formula, symmetry, case, functional, remark, computed VBM–CBM gap [eV], measured
Cs3Cu2I, P4/mmm, -, HSE06, doubtful: the gap is so narrow that the bands may be crossed or inverted, 0.05, -
Cu3Ga3Se4Te2, Cm, -, HSE06+D3(BJ), -, 0.00, -
SrSn3Ti4O12, Amm2, -, HSE06, -, 2.37, -
Ni2CuAl4, C2/m, -, HSEsol, -, 0.00, -
1T-SiTe2, P-3m1, uniaxial [11-20] strain of +1.5%, HISS, -, 0.00, -
Fe3Co4Mn3, P3m1, lattice parameters set to Fe3Co4Pd3 values, r2SCAN, -, 0.00, -
HgHfN2, P3m1, -, SCAN+rVV10, -, 0.51, -
C2H6Cl5TaS, Cmc2_1, -, HSE06+D3(BJ), -, 3.56, -
C2H7NS, Cc, -, evGW0@r²SCAN, -, 6.37, -
Ir2NiSn, P4/mmm, lattice parameters set to Co2NiSn values, PBEsol+SOC, -, 0.00, -
Ba4CuPdSi6, Fmm2, -, HSE06, -, 0.00, -
PdAuAl2, P4/mmm, -, TM, -, 0.00, -
Pd10Au2SeS, I4/mmm, uniaxial [001] strain of +2%, HSE06, -, 0.00, -
SrPbMo2O8, I-4, -, r2SCAN, -, 3.32, -
Sr4WSnO8, P4/mmm, uniaxial [100] strain of +1.5%, PBEsol, -, 0.00, -
Pb2H2Cl4, P21/c, -, r²SCAN+rVV10, -, 1.08, -
Hf3Ti2Se9Te, P3m1, uniaxial [11-20] strain of -4.5%, HSE06+D3(BJ), -, 0.00, -
Sr2Mn4SnSi3, Amm2, -, PBEsol+DMFT, -, 0.00, -
NiZnC4N4, P42/mcm, at 3 GPa, HSE06, -, 4.86, -
TaRh2Co, Ama2, on the lattice of WRh2Co, r2SCAN, -, 0.00, -
MgZnSiAl2, I4mm, +3% uniaxial strain along [110], r²SCAN+D4, -, 0.00, -
Na2BrI, R-3m, P2/m order with 50% unlike pairs, HSE06, -, 4.35, -
Ag3BiSe4, I-42m, -1.2% biaxial strain parallel to (001), HSE06, -, 0.00, -
Cd4IrAuIn2, P-6m2, -, r²SCAN+SOC, -, 0.00, -
Co4Pd5PtNi2, P1, P1 order with 25% unlike pairs, HISS, -, 0.00, -
Sr3Al2Ge2, Immm, -, LDA, -, 0.00, -
PbSnS2, Amm2, "+1% (001) biaxial strain, out-of-plane dimension fixed", RS-DDH, -, 1.08, unstrained PbSnS2 (Pnma): optical gap = 1.05 eV
C6H2Cl2O4, P2_1/c, -2% biaxial strain parallel to (001), rVV10, -, 0.83, -
TlMgSbBr6, P312, -, vdW-DF3-opt2, -, 2.50, -
Li8SnSiO8, Amm2, -, GW (G₀W₀@HSE06), -, 6.86, -
TiFe2In, P4/mmm, "spin spiral, turn angle 90°", PBEsol, -, 0.00, -
UCuP2, I4/mmm, +1.5% biaxial strain in the (001) plane, HSE12s, -, 0.00, -